First-principles data

Formula  Space group  Functional  Remark  Result
La$_2$C$_2$P$_4$ClF  Pm, no. 6  PET-MAD-S 1.6 (machine-learned potential)  -  modulus of rigidity (Hill average) 15.28 GPa; VRH-averaged elastic modulus E 41.04 GPa; ν$_H$ 0.343; longitudinal wave velocity of the polycrystalline aggregate 4.222 km/s; v$_t$ (polycrystal) 2.064 km/s; Debye characteristic temperature from elastic data 245.5 K
CsZnScF$_6$  P312, no. 149  PBEsol  -  modulus of rigidity (Hill average) 12.20 GPa; VRH-averaged elastic modulus E 32.48 GPa; elastic modulus C$_{11}$ 65.00 GPa; elastic modulus C$_{12}$ 36.19 GPa; elastic modulus C$_{13}$ 18.82 GPa
Ti$_3$Co$_2$Ir$_3$  P$\bar{6}$2m, no. 189  HSE06  -  modulus of rigidity (Hill average) 82.51 GPa; VRH-averaged elastic modulus E 223.3 GPa; elastic modulus C$_{11}$ 412.5 GPa; elastic modulus C$_{12}$ 239.9 GPa; elastic modulus C$_{13}$ 156.4 GPa; elastic modulus C$_{33}$ 370.9 GPa
Ta$_3$Nb$_2$Ag  P4/mmm, no. 123  SevenNet-l3i5 (machine-learned potential)  doubtful: it relaxed to a cell whose proportions differ from the given one's by over 8%  modulus of rigidity (Hill average) 31.68 GPa; VRH-averaged elastic modulus E 89.87 GPa; elastic modulus C$_{11}$ 222.1 GPa; elastic modulus C$_{12}$ 166.3 GPa; elastic modulus C$_{13}$ 171.7 GPa; elastic modulus C$_{33}$ 194.8 GPa
YZrPt$_4$Al$_2$  P$\bar{6}$m2, no. 187  PET-OMat-S (machine-learned potential)  -  modulus of rigidity (Hill average) 53.76 GPa; VRH-averaged elastic modulus E 143.5 GPa; elastic modulus C$_{11}$ 228.1 GPa; elastic modulus C$_{12}$ 131.2 GPa; elastic modulus C$_{13}$ 90.44 GPa; elastic modulus C$_{33}$ 228.4 GPa
chalcopyrite BeGeN$_2$  -  PET-OMAD-S (machine-learned potential)  -  modulus of rigidity (Hill average) 140.8 GPa; VRH-averaged elastic modulus E 340.7 GPa; elastic modulus C$_{11}$ 315.1 GPa; elastic modulus C$_{12}$ 130.5 GPa; elastic modulus C$_{13}$ 135.1 GPa; elastic modulus C$_{33}$ 331.8 GPa
MgZnCd5Te7  Cm  PET-OMat-S (machine-learned potential)  -  modulus of rigidity (Hill average) 13.70 GPa; VRH-averaged elastic modulus E 36.46 GPa; largest normal-mode wavenumber at the simulation cell's Brillouin-zone center 243.7 1/cm; ν$_H$ 0.330; longitudinal wave velocity of the polycrystalline aggregate 3.216 km/s; v$_t$ (polycrystal) 1.619 km/s
La$_2$Ag$_2$SbP  P$\bar{6}$m2, no. 187  PET-OMat-S (machine-learned potential)  -  modulus of rigidity (Hill average) 29.41 GPa; VRH-averaged elastic modulus E 77.18 GPa; ν$_H$ 0.312; longitudinal wave velocity of the polycrystalline aggregate 3.864 km/s; v$_t$ (polycrystal) 2.021 km/s; Debye characteristic temperature from elastic data 230.7 K
Be$_3$HgS$_3$Se  R3m, no. 160  PBEsol  doubtful: two programs disagree under PBEsol  modulus of rigidity (Hill average) 23.57 GPa; VRH-averaged elastic modulus E 64.27 GPa; ν$_H$ 0.363; longitudinal wave velocity of the polycrystalline aggregate 4.744 km/s; v$_t$ (polycrystal) 2.197 km/s; Debye characteristic temperature from elastic data 285.9 K
ScInGaAl$_3$P$_6$  P3, no. 143  PET-OMat-S+D3(BJ) (machine-learned potential)  -  modulus of rigidity (Hill average) 28.90 GPa; VRH-averaged elastic modulus E 77.12 GPa; largest normal-mode wavenumber at the simulation cell's Brillouin-zone center 411.4 1/cm; ΔE$_{mix}$ vs. P31m In$_2$GaAl$_3$P$_6$ and P31m Sc$_2$GaAl$_3$P$_6$ 2.449 meV atom⁻¹; ν$_H$ 0.334; longitudinal wave velocity of the polycrystalline aggregate 6.088 km/s
Ag$_3$Zn$_5$  Cmmm, no. 65  MACE-MPA-0 (machine-learned potential)  doubtful: it relaxed to a cell whose proportions differ from the given one's by over 8%  modulus of rigidity (Hill average) 20.53 GPa; VRH-averaged elastic modulus E 56.53 GPa; ν$_H$ 0.377; longitudinal wave velocity of the polycrystalline aggregate 3.482 km/s; v$_t$ (polycrystal) 1.549 km/s; Debye characteristic temperature from elastic data 207.5 K
SrRhP  P$\bar{6}$m2, no. 187  MACE-MPA-0 (machine-learned potential)  -  modulus of rigidity (Hill average) 32.56 GPa; VRH-averaged elastic modulus E 86.99 GPa; elastic modulus C$_{11}$ 149.5 GPa; elastic modulus C$_{12}$ 101.4 GPa; elastic modulus C$_{13}$ 41.77 GPa; elastic modulus C$_{33}$ 139.3 GPa
Al$_2$AsBi  C222, no. 21  PET-OMat-S (machine-learned potential)  -  modulus of rigidity (Hill average) 30.86 GPa; VRH-averaged elastic modulus E 76.59 GPa; ν$_H$ 0.241; longitudinal wave velocity of the polycrystalline aggregate 4.251 km/s; v$_t$ (polycrystal) 2.483 km/s; Debye characteristic temperature from elastic data 269.9 K
La$_2$Cu$_2$GeSn  P$\bar{6}$m2, no. 187  SevenNet-l3i5 (machine-learned potential)  -  modulus of rigidity (Hill average) 23.88 GPa; VRH-averaged elastic modulus E 63.76 GPa; elastic modulus C$_{11}$ 117.5 GPa; elastic modulus C$_{12}$ 63.41 GPa; elastic modulus C$_{13}$ 50.20 GPa; elastic modulus C$_{33}$ 62.06 GPa
CdZn$_5$Te$_6$  R3m, no. 160  Stillinger-Weber (force field)  -  modulus of rigidity (Hill average) 20.32 GPa; VRH-averaged elastic modulus E 53.72 GPa; elastic modulus C$_{11}$ 81.93 GPa; elastic modulus C$_{12}$ 38.14 GPa; elastic modulus C$_{13}$ 33.74 GPa; elastic modulus C$_{33}$ 78.06 GPa
In$_3$Ga$_2$AlP$_2$As$_4$  P1, no. 1  MACE-MPA-0 (machine-learned potential)  -  modulus of rigidity (Hill average) 28.27 GPa; VRH-averaged elastic modulus E 73.71 GPa; largest normal-mode wavenumber at the simulation cell's Brillouin-zone center 368.3 1/cm; ΔE$_{mix}$ vs. R3 Ga$_5$AlP$_2$As$_4$ and R3 In$_5$AlP$_2$As$_4$ 11.04 meV atom⁻¹; ν$_H$ 0.303; empirically estimated Vickers hardness 4.270 GPa
Zr$_2$TiOs$_3$  P$\bar{3}$m1, no. 164  PET-OMAD-S (machine-learned potential)  -  modulus of rigidity (Hill average) 96.50 GPa; VRH-averaged elastic modulus E 251.7 GPa; largest normal-mode wavenumber at the simulation cell's Brillouin-zone center 245.6 1/cm; ΔE$_{mix}$ vs. Pm$\bar{3}$m TiOs and Pm$\bar{3}$m ZrOs 50.04 meV atom⁻¹; ν$_H$ 0.304; longitudinal wave velocity of the polycrystalline aggregate 5.012 km/s
RhCu$_2$Al  P4/mmm, no. 123  PET-OMAD-S (machine-learned potential)  -  modulus of rigidity (Hill average) 76.96 GPa; VRH-averaged elastic modulus E 200.7 GPa; ν$_H$ 0.303; longitudinal wave velocity of the polycrystalline aggregate 5.622 km/s; v$_t$ (polycrystal) 2.986 km/s; Debye characteristic temperature from elastic data 429.7 K
NaIBr$_2$  R$\bar{3}$m, no. 166  SevenNet-l3i5 (machine-learned potential)  -  modulus of rigidity (Hill average) 2.53 GPa; VRH-averaged elastic modulus E 7.11 GPa; elastic modulus C$_{11}$ 13.13 GPa; elastic modulus C$_{12}$ 7.35 GPa; elastic modulus C$_{13}$ 11.70 GPa; elastic modulus C$_{33}$ 44.79 GPa
ScAgS$_2$  C2, no. 5  PET-OMat-S+D3(BJ) (machine-learned potential)  -  modulus of rigidity (Hill average) 25.94 GPa; VRH-averaged elastic modulus E 69.97 GPa; ν$_H$ 0.349; longitudinal wave velocity of the polycrystalline aggregate 4.868 km/s; v$_t$ (polycrystal) 2.345 km/s; Debye characteristic temperature from elastic data 293.6 K
Ga$_3$P$_2$Sb  Imm2, no. 44  PBEsol  -  modulus of rigidity (Hill average) 44.03 GPa; VRH-averaged elastic modulus E 109.5 GPa; ν$_H$ 0.243; empirically estimated Vickers hardness 6.649 GPa; longitudinal wave velocity of the polycrystalline aggregate 5.193 km/s
Na$_3$VO$_4$  P$\bar{4}$3m, no. 215  PBEsol  -  modulus of rigidity (Hill average) 20.03 GPa; VRH-averaged elastic modulus E 53.23 GPa; elastic modulus C$_{11}$ 75.80 GPa; elastic modulus C$_{12}$ 39.72 GPa; elastic modulus C$_{44}$ 21.48 GPa
Ga$_3$PAsSb  P3m1, no. 156  PBEsol  -  modulus of rigidity (Hill average) 39.46 GPa; VRH-averaged elastic modulus E 98.49 GPa; elastic modulus C$_{11}$ 123.7 GPa; elastic modulus C$_{12}$ 38.37 GPa; elastic modulus C$_{13}$ 31.67 GPa; elastic modulus C$_{33}$ 135.4 GPa
CaAuP  P63/mmc  PBEsol  -  modulus of rigidity (Hill average) 38.21 GPa; VRH-averaged elastic modulus E 98.46 GPa; ν$_H$ 0.288; longitudinal wave velocity of the polycrystalline aggregate 4.190 km/s; v$_t$ (polycrystal) 2.285 km/s; Debye characteristic temperature from elastic data 278.3 K